First-principles data

bare Mo(110) surface relative to amorphous SiO2 with 4.1 OH nm⁻², initial uptake of Mo(CO)6 after the inhibitor methanesulfonic acid (100 Pa; a full layer wherever it stays), precursor at 10 Pa / transition-state theory on r²SCAN+rVV10 (no better than guessing on published processes) (remark: this method missed its lab check on sticking probabilities; first steps on ideal surfaces, not a film's selectivity; one patch of a glass that a learned potential made; the slab has a lower form; this approach missed its lab check on selectivity; uptake on Mo(110) may be too low) / log10 of the uptake rate on Mo(110) over that on SiO2 (150 °C) -2.5 / log10 of the uptake rate on Mo(110) over that on SiO2 (250 °C) -2.8
quartz (SiO2) [P3221], P–S complex (P_{Si}–S_{O}), charge +1, C1 symmetry, atom: the defect's P, with 3 O and 1 S as neighbours / PBEsol at r²SCAN's lattice / single-atom (Einstein) wavenumber (stiffest axis, with all other atoms held) 730 cm-1
the reaction Ir(EtCp)(cod)* → Ir(EtCp)* + cod* on Ir(111), cod: 1,5-cyclooctadiene / harmonic transition-state theory on r²SCAN+rVV10//rev-vdW-DF2 (remark: the same calculation in rev-vdW-DF2 missed its lab check on barriers; DFT didn't follow the whole path) / log10 of the forward rate constant in s⁻¹ (200 °C) -2.1 / log10 of the forward rate constant in s⁻¹ (300 °C) 0.6 / log10 of the forward rate constant in s⁻¹ (400 °C) 2.5 / log10 of the backward rate constant in s⁻¹ (300 °C, per site at unit coverages) -22.2 / log10 of the reaction probability per collision from the gas (300 °C) -3.4
the reaction cyclo[CH2CH2CH2CHCH]* → cyclo[CH2CH2CHCHCH]* + H* on Ru(10-15) / RPBE//rev-vdW-DF2 (remark: not checked against measurements) / reaction energy (each species adsorbed separately) -0.35 eV
trisilylamine adsorbed on bare monoclinic HfO2(-111), coverage 0.76 per nm², intact / HSE06-D3//r²SCAN+rVV10 (remark: not checked against measurements; at best metastable, as a reacted form is lower in r2SCAN+rVV10) / adsorption energy (negative if bound) -2.20 eV
O diffusion along the Σ5 (001) twist grain boundary in fcc Rh / r2SCAN (remark: this method missed its lab check) / segregation energy from its most stable site in bulk Rh (negative if bound) -1.34 eV
SiH3CH3(a) → SiH2CH3(a) + H(a) on NiSi(111)-Ni/Si / harmonic transition-state theory on optB88-vdW//rev-vdW-DF2 (remark: the same calculation in rev-vdW-DF2 missed its lab check on barriers) / log10 of the forward rate constant in s⁻¹ (200 °C) 8.8 / log10 of the forward rate constant in s⁻¹ (300 °C) 9.3 / log10 of the forward rate constant in s⁻¹ (400 °C) 9.6 / log10 of the backward rate constant in s⁻¹ (300 °C, per site at unit coverages) -0.1 / log10 of the reaction probability per collision from the gas (300 °C) -2.1
GaInZnO4 [R3m], Au incorporated on the Zn sublattice (Au_{Zn}), ordered model, charge +1, no free-carrier scattering, 1e20 defects/cm³ / r²SCAN + T-matrix and Boltzmann transport (remark: this method missed its lab check on dopants that give free carriers; the defect's scattering is probably a little low; the real, disordered material conducts heat much less well) / mean phonon-defect scattering rate (0.5 THz) 0.041 ns⁻¹ / mean phonon-defect scattering rate (1 THz) 0.80 ns⁻¹ / mean phonon-defect scattering rate (1.5 THz) 6.7 ns⁻¹ / mean phonon-defect scattering rate (2 THz) 85 ns⁻¹ / mean phonon-defect scattering rate (3 THz) 75 ns⁻¹ / mean phonon-defect scattering rate (4 THz) 77 ns⁻¹
H3PO4-mediated Ge–Si bond hydrolysis in Ge(SiH3)(OH)2–SiH3 (SiGe cluster model) in water, 3 further explicit waters, etchant at 1 mol/L, an alternative to the lowest path found, direct path with no adduct / ωB97M-V/C-PCM//B3LYP-D4 (remark: this method missed its lab check; ωB97M-V's barriers for Ge and SiGe are far above those from measured etch rates) / Gibbs energy barrier at 25 °C (largest rise from the reactants or any minimum reached first) 195.5 kJ/mol
amorphous In-Zn oxide (In:Zn = 1:1), O atom (of a hydroxyl; neighbours Zn at 2.11 Å (which has 5 O), In at 2.19 Å (6 O), In at 2.40 Å (6 O); H at 0.972 Å; 0.97 Å from the defect) at interstitial H (charge -1; as a hydroxyl; nearest metals Zn at 2.2 Å, Zn at 2.4 Å, In at 2.6 Å, In at 2.6 Å and In at 2.7 Å) / LAK ΔSCF on r²SCAN geometries (remark: a learned potential made the glass; metals trap two of the electrons, and in HSE06 such forms are almost never as stable as charge +1; includes a lasting rearrangement of the glass; without the cell's charged background, about 0.2 eV higher per unit of positive charge) / core-level O 1s binding-energy shift (relative to its element's mean in the defect-free film) 0.57 eV
β-Si3N4(0001) with 6.0 NH2 and 6.0 NH per nm², band of the C-O stretch of CO bonded to Mo (the lower in wavenumber of 2 such; 4 modes per cell) at the reacting site after the step Mo(CO)6 → Mo(CO)5* + CO, 1.5 nm² cell / rev-vdW-DF2 (remark: such values missed their lab check in r2SCAN+rVV10; the product may have lower forms) / harmonic wavenumber (intensity-weighted mean) 1958 cm-1
B2 AlNi [Pm-3m], r2SCAN structure / PBEsol + Boltzmann transport with a constant mean free path (remark: the same calculation in r2SCAN missed its lab check) / apparent carrier density from the size of the mean Hall coefficient at 295 K 10.8 ×10²² cm⁻³ / Hall mobility at 295 K per nm of mean free path 0.800 cm²/(V s)
reaction (CH3)3CNH2* + O* → (CH3)3CNH* + OH* on the Mo(110) surface / RPBE//rev-vdW-DF2 (remark: not checked against measurements) / reaction energy (each species adsorbed separately) 0.53 eV
adsorbed CH3NCCH2 on the Ru/Si-terminated (110) surface of CsCl-type RuSi / RPBE//rev-vdW-DF2 (remark: the same calculation in rev-vdW-DF2 missed its lab check) / adsorption energy (negative if bound) -0.51 eV / formation energy (against CH4(g), NH3(g) and H2(g)) 4.86 eV
reaction Ti(N(CH3)2)3(NH3)(Cp)* → Ti(N(CH3)2)2(NH3)(Cp)* + N(CH3)2* on N/Ti-terminated TiN(100) / harmonic transition-state theory on optB88-vdW//rev-vdW-DF2 (remark: the same calculation in rev-vdW-DF2 missed its lab check on barriers; only an estimate, as no saddle converged) / log10 of the forward rate constant in s⁻¹ (200 °C) -0.2 / log10 of the forward rate constant in s⁻¹ (300 °C) 2.3 / log10 of the forward rate constant in s⁻¹ (400 °C) 4.0 / log10 of the backward rate constant in s⁻¹ (300 °C, per site at unit coverages) -4.1
gas-phase reaction ZrCp2(OiPr)2 → ZrCp2(OiPr) + OiPr / a collision-limit estimate on ωB97M-V//PBE0-D3(BJ) (remark: not checked against measurements) / log10 of an upper bound on the high-pressure rate constant in s⁻¹ (200 °C) -23.5 / log10 of an upper bound on the high-pressure rate constant in s⁻¹ (300 °C) -15.8 / log10 of an upper bound on the high-pressure rate constant in s⁻¹ (400 °C) -10.3